{"formula": "(110) tetragonal Al3 Co2 Pd1 surface", "sg": "P4/mmm, No. 123", "case": "5.9 Å thick film", "xc": "DFT-PBEsol", "surface energy γ [J m-2]": 2.17}
{"formula": "(111) cubic Cr1 H6 Sc2 surface", "sg": "Fm-3m, No. 225", "case": "15.0 Å thick film", "xc": "DFT-r2SCAN", "surface energy γ [J m-2]": 1.06}
{"formula": "Rb4BeP2", "sg": "R-3m", "case": "(11-20) surface, 14.4 Å film", "xc": "DFT-PBEsol", "surface energy γ [J m-2]": 0.30}
{"formula": "MnCoPt2Ni2", "sg": "P2/m", "case": "(001) surface, 12.7 Å film", "xc": "SevenNet-0 (machine-learned potential)", "surface energy γ [J m-2]": 1.12}
{"formula": "(010) monoclinic Hg3 S2 Se1 surface", "sg": "Cc, No. 9", "case": "19.0 Å thick film", "xc": "r2SCAN+D3(BJ)-ATM", "surface energy γ [J m-2]": 0.31}
{"formula": "(11-20) rhombohedral As1 Bi2 S1 surface", "sg": "R-3m, No. 166", "case": "8.0 Å thick film", "xc": "HSE12s+SOC", "remark": "doubtful: it includes the strain energy of another functional's geometry", "surface energy γ [J m-2]": 0.26}
{"formula": "Ti2MoCu", "sg": "Fm-3m", "case": "(110) surface, 8.7 Å film", "xc": "WC", "remark": "doubtful: it includes the strain energy of another functional's geometry", "surface energy γ [J m-2]": 2.27}
{"formula": "(001) tetragonal Mn4 Nb1 P2 surface", "sg": "P4_2/mnm, No. 136", "case": "5.4 Å thick film", "xc": "DFT-HSE06", "remark": "doubtful: it includes the strain energy of another functional's geometry", "surface energy γ [J m-2]": 2.88}
{"formula": "(100) monoclinic Mo1 V10 surface", "sg": "C2/m, No. 12", "case": "10.6 Å thick film", "xc": "r2SCAN-L", "remark": "doubtful: it includes the strain energy of another functional's geometry", "surface energy γ [J m-2]": 2.80}
{"formula": "(100) tetragonal B1 C1 Pd1 Y1 surface", "sg": "P4/nmm, No. 129", "case": "11.1 Å thick film", "xc": "r2SCAN+D3(BJ)", "surface energy γ [J m-2]": 2.19}
{"formula": "orthorhombic ZrGe (zirconium monogermanide)", "sg": "Cmcm, No. 63", "case": "(010) surface plane, 20.1 Å thick film", "xc": "vdW-DF-cx", "remark": "doubtful: it includes the strain energy of another functional's geometry", "surface energy γ [J m-2]": 1.71}
{"formula": "(101) tetragonal Ag5 Mg4 Zr1 surface", "sg": "P4/mmm, No. 123", "case": "12.4 Å thick film", "xc": "GAM", "remark": "doubtful: it includes the strain energy of another functional's geometry", "surface energy γ [J m-2]": 1.22}
{"formula": "IrRhCoNi", "sg": "R3m", "case": "(11-20) surface, 7.9 Å film", "xc": "HISS", "remark": "doubtful: it includes the strain energy of another functional's geometry", "surface energy γ [J m-2]": 1.97}
{"formula": "(100) orthorhombic Ba2 Ge6 Sr1 surface", "sg": "Immm, No. 71", "case": "9.3 Å thick film", "xc": "PET-OMat-S (machine-learned potential)", "surface energy γ [J m-2]": 0.53}
{"formula": "(0001) hexagonal Nb1 Ni3 surface", "sg": "P6_3/mmc, No. 194", "case": "4.3 Å thick film", "xc": "PET-OMat-S (machine-learned potential)", "surface energy γ [J m-2]": 1.98}
{"formula": "(11-20) rhombohedral Cu1 Ge1 P1 Se1 surface", "sg": "R3m, No. 160", "case": "5.8 Å thick film", "xc": "DFT (LDA)", "remark": "doubtful: it includes the strain energy of another functional's geometry", "surface energy γ [J m-2]": 0.73}
{"formula": "Y2PTe", "sg": "R-3m", "case": "(11-20) surface, 6.1 Å film", "xc": "r2SCAN+SOC", "remark": "doubtful: it includes the strain energy of another functional's geometry", "surface energy γ [J m-2]": 1.20}
{"formula": "(110) tetragonal Be1 N2 O1 Sr3 surface", "sg": "P4/mmm, No. 123", "case": "7.9 Å thick film", "xc": "DFT-r2SCAN", "surface energy γ [J m-2]": 0.63}
{"formula": "(10-10) hexagonal Cd3 S2 Se1 surface", "sg": "P6_3mc, No. 186", "case": "10.9 Å thick film", "xc": "CHGNet 0.3.0 (machine-learned potential)", "surface energy γ [J m-2]": 0.18}
{"formula": "CaRuO3", "sg": "R-3c", "case": "(11-20) surface, 5.5 Å film", "xc": "DFT-PBEsol", "surface energy γ [J m-2]": 1.11}
{"formula": "(110) monoclinic Co4 Ga3 Hf2 surface", "sg": "C2/m, No. 12", "case": "11.1 Å thick film", "xc": "DFT-PBEsol", "surface energy γ [J m-2]": 2.15}
{"formula": "PuIr2Si2", "sg": "P4/nmm", "case": "(100) surface, 8.2 Å film", "xc": "rVV10", "remark": "not the ground state; doubtful: it includes the strain energy of another functional's geometry", "surface energy γ [J m-2]": 1.74}
{"formula": "(100) rutile magnesium difluoride surface", "case": "13.9 Å thick film", "xc": "PET-MAD-S 1.6 (machine-learned potential)", "surface energy γ [J m-2]": 0.88}
{"formula": "tetragonal Pr2CuO4 (praseodymium cuprate)", "sg": "I4/mmm, No. 139", "case": "(100) surface plane, 7.8 Å thick film", "xc": "DFT-PBEsol", "surface energy γ [J m-2]": 1.09}